DFT results

Formula & Space group & System & Functional & Remark & Result \\
\hline
CaS$_3$ & Pmm2 & - & GGA-PBE & doubtful & density of states within about 0.2 eV of the Fermi level 0.158 states/eV per atom \\
CNbTa & P2/m & (001) biaxial strain, ε = -0.5% & GGA-PBEsol & - & lattice constant a 4.908 Å; lattice constant b 3.087 Å; lattice constant c 5.392 Å; density 11.62 g/cm³; mean distance to the nearest neighbour 2.173 Å; shortest distance from C to its first shell of neighbours 2.173 Å \\